Computed values

| compound | space group | functional | electron DOS mass m_de [mₑ] | N_C (300 K) [per cm³] | energy distance to the next-lowest conduction band with the same spin orientation [eV] | m_h* [mₑ] | density-of-states mass m_d* for holes [mₑ] | 300 K effective density of valence-band states N_V [per cm³] |
|---|---|---|---|---|---|---|---|---|
| Rb4NpPu3O8 | R-3m | r²SCAN | 19 | 2e+21 | 0.00 | 17 | 20 | 2.2e+21 |